Simulation summary

crystal & system & functional & remark & initial-state Ga 1s binding-energy shift (relative to its element's mean in the defect-free film) [eV] & initial-state Ga 1s binding-energy shift (relative to the same atom without the defect) [eV] \\
\hline
amorphous In-Ga-Zn oxide (In:Ga:Zn = 1:4:1) & Ga atom (bonded to 5 O; 3.09 Å from the defect) at interstitial H (charge -1; as H on metal; nearest metals In at 1.8 Å, In at 3.0 Å, Ga at 3.1 Å, Ga at 3.2 Å and Ga at 3.2 Å) & DFT (r2SCAN) & not checked against measurements; a learned potential made the glass; usually not the lowest form at this charge; includes a lasting rearrangement of the glass; without the cell's charged background, about 0.2 eV higher per unit of positive charge; with the core hole its sign may differ & 0.06 & 0.28 \\